DFT results

Calculations on Mg3PtZn3Ge2 (P-62m) with r2SCAN yield a resistivity at 300 K of 14 μΩ cm.
With r2SCAN, we obtain for triclinic ordered MgAs0.5P3.5 (P1, #1) (-1% equibiaxial strain in (001)) a lowest optical phonon at the zone centre (negative if imaginary) of 121.1 cm⁻¹.
With HSE06, we obtain for monoclinic AsMg2P3Sn2 (C2, #5) (+0.75% equibiaxial strain in (001)) a volume of 26 Å³ per atom.
Calculations on tetragonal Al3AsN2 (I-4m2, #119) with HSE06 (remark: doubtful) yield a calculated smallest direct gap of 0.830 eV.